crystal	space group	method	result	experiment
BaGa4Te5	C2/m	r²SCAN+rVV10	net magnetization 0.00 Bohr magnetons per atom	-
Ni3PdTe4	P-3m1	r2SCAN meta-GGA	theoretical density 8.60 g/cm3; decomposition energy ΔEd (compound minus competing phases) 54 meV/atom; E_coh 3.58 eV atom⁻¹; density of states at the Fermi energy 0.60 per eV per atom	-
double perovskite Ca2MgWO6	-	r2SCAN meta-GGA	theoretical density 5.52 g/cm3; decomposition energy ΔEd (compound minus competing phases) -22 meV/atom; E_coh 6.10 eV atom⁻¹	-
beta-V2O5	P21/m	r2SCAN meta-GGA	theoretical density 3.71 g/cm3; decomposition energy ΔEd (compound minus competing phases) 24 meV/atom; E_coh 5.81 eV atom⁻¹	V2O5 (Pmmn): cohesive energy = 5.6292 eV per atom (0 K); V2O5 (orthorhombic, Pmmn): density = 3.35 g/cm³ (theoretical density)